Computed values

Within r2SCAN+U shifted to the HSE06 gap, monoclinic Fe₂Ti₂O₇ (space group C2/m) is found to have an onset of direct absorption at 1 per μm of 3.81 eV, a calculated onset above band gap of 0.15 eV, an onset of direct absorption at 10 per μm of 4.13 eV, a direct absorption at 589 nm of 0.00 per μm and an efficiency of an ideal solar cell 0.5 μm thick by direct absorption of 0.3 %.
Within r2SCAN meta-GGA, tetragonal Mg₅Si₃ (space group I4/mcm) is found to have a reflectance (450 nm) of 63 %, a reflectance (550 nm) of 55 %, a reflectance (633 nm) of 56 % and a reflectance (650 nm) of 56 %.
Within r2SCAN meta-GGA, La6CO2N3 (space group C2/m) is found to have a volume of 18.5 Å³ per atom.
Within r2SCAN+rVV10, triclinic C₁₅H₁₄N₄O (space group P1̄) is found to have a mean Bader charge (C) of 0.23 e, a mean Bader charge (H) of 0.14 e, a mean Bader charge (O) of -1.20 e and a mean Bader charge (N) of -1.07 e.
tetragonal Rb₃AgF₇ (space group P4/mbm) was studied in r2SCAN meta-GGA, where its distance to the next valence band of its spin equals 0.00 eV.
monoclinic Ta₄RhPt₃ (space group C2/m) was studied in r2SCAN meta-GGA (remark: metallic, and in good metals electrons carry most of the heat), where its bulk over shear modulus equals 2.21, its longitudinal sound speed equals 4.81 km/s, its transverse sound speed equals 2.56 km/s, its mean sound speed equals 2.86 km/s, its Debye temperature equals 338 K and its minimum lattice thermal conductivity equals 0.87 W/(m K).
Within r2SCAN+U, perovskite GdCrO₃ is found to have a quadrupole coupling size (Cr) of 2.38 MHz and a highest NQR line (Cr) of 1.35 MHz.
orthorhombic Gd₃Sn₇ (space group Cmmm) was studied in r2SCAN meta-GGA, where its mean Bader basin volume (Gd) equals 19.4 Å³ and its mean Bader basin volume (Sn) equals 29.4 Å³.